NbB2 (10-11)/MgO (100) Schottky contact
functional: r²SCAN+rVV10 with HSE06 band edges
remark: this method failed a lab check: a barrier's change between two metals on one substrate
electron Schottky barrier: 3.23 eV
hole Schottky barrier: 3.46 eV